Simulation summary

r2SCAN on r2SCAN+rVV10 geometries predicts that a vacuum-separated ZrO$_2$ (100) slab containing 6 cation planes and constructed from the non-centrosymmetric orthorhombic structure (space group Pca2_1) (polar axis c, 1×2 cell, bare, doped with 1 Ba for Zr and 1 O vacancy per 51 Å² cell, dopants in the second cation layer) (remark: not checked against measurements; includes a lasting rearrangement of the host) has a ΔE$_{sol}$ per Ba, B1 BaO → m-ZrO$_2$ of 0.883 eV per Ba and a doping-induced shift of the dopant-side vacuum level relative to the far-side vacuum level of 0.00 eV.
LDA on r2SCAN+rVV10 geometries predicts that a substrate-free film of 7 cation planes cut parallel to (100) from a halite-type MgO crystal (Fm-3m) (3×3 cell, bare, doped with 1 Ba for Mg per 79 Å² cell, dopants in the second cation layer) (remark: not checked against measurements) has a solution energy (taking up rock-salt BaO and giving off rock-salt MgO) of 4.465 eV per Ba and a doping-induced shift of the dopant-side vacuum level relative to the far-side vacuum level of -0.16 eV.